Calculated properties

- (101) surface of α-cristobalite SiO2 with a single-silanol density of 4.9 nm⁻², Si atom (in a molecule with no bond to the surface; bonded to O and 3 C) of intact adsorbed SiMe3(OMe), surface coverage 0.61 nm⁻²: r2SCAN+rVV10 interatomic distance between bonded Si and O atoms 1.68 Å, interatomic distance between bonded Si and C atoms 1.86 Å, vertical distance above the highest heavy atom of the adsorbate-free surface 2.3 Å